First-principles data

Crystal, Symmetry, Method, Modulus of elasticity in shear [GPa], E [GPa], Negative ratio of transverse to axial strain, Density ρ [g/cc], Bulk modulus [GPa], Universal elastic anisotropy (AU)
La-Ag-Au compound La3Ag3Au2, "P-62m, #189", DFT-r2SCAN, 21.2, 57.5, 0.36, 9.22, 67.3, 0.11
yttrium tungsten carbide YWC2, "Pnma, #62", DFT-r2SCAN, 121, 306, 0.26, 9.46, 214, 0.09